Computed values

Calculations on Pt2AgCu3 (P4/mmm) with HSE06 yield an elastic constant C33 of 157.7 GPa, an elastic constant C44 of 87.73 GPa, a VRH Poisson's ratio of 0.349, a longitudinal wave velocity of the polycrystalline aggregate of 4.044 km/s, a transverse sound velocity vt of the polycrystalline aggregate of 1.945 km/s and a Debye temperature ΘD from the average sound velocity of 270.4 K.

With r²SCAN, we obtain for monoclinic MgBi2O4 (C2/m) (under 6 GPa) a harmonic mean of the directional hole effective masses of 0.860 m0.

Calculations on rhombohedral Sc6WO12 (R-3) (under 1.5 GPa) with r²SCAN yield a calculated Eg^dir of 3.716 eV.

Calculations on Ca4Hf3O10 (I4/mmm) with HSE06 yield a calculated Eg^dir of 5.564 eV.

With LDA, we obtain for tetragonal In4GaSb5 (I-4) a lowest ω_opt(Γ) (< 0 if imaginary) of 51.74 cm⁻¹.

Calculations on Ti3Co5Al2 (P4/mmm) with PET-OMat-S (machine-learned potential) yield an elastic constant C44 of 86.23 GPa, a VRH Poisson's ratio of 0.296, a longitudinal wave velocity of the polycrystalline aggregate of 6.414 km/s, a transverse sound velocity vt of the polycrystalline aggregate of 3.451 km/s and a Debye temperature ΘD from the average sound velocity of 492.4 K.

Calculations on tetragonal Ba2TcSe4 (I4/mmm) (ε_biax = +2.4% in the (100) plane, all other strains zero) with r²SCAN yield a mean nearest-neighbour distance of 2.784 Å, a shortest bond length from Tc to its first coordination sphere of 2.423 Å and a longest center-to-vertex distance in the Tc coordination polyhedron of 2.751 Å.

With PET-OMat-S (machine-learned potential), we obtain for hexagonal Ba5Mg (P-62m) an energy per atom referenced to the C2/m structure of 61.24 meV atom⁻¹.

Calculations on ErZr2Ga4 (I4/mmm) with GGA-PBEsol yield a V/N of 19.4 Å3/atom.

With r²SCAN, we obtain for monoclinic Sn4Ge2Se3Te3 (P2/m) (+0.5% equibiaxial strain in (001)) a longest center-to-vertex distance in the Sn coordination polyhedron of 3.173 Å and an ε⊥ (normal to the (001) plane) of -0.454 %.

Calculations on orthorhombic Sc3GaAlSb5 (Imm2) with OFR2 (remark: doubtful: it includes the strain energy of another functional's geometry) yield a ΔEf of -0.34 eV/atom.

Calculations on orthorhombic ZnHg2Te3 (Cmc21) (keeping the CdHg2Te3 lattice) with r2SCANh yield a calculated band gap of 0.46 eV.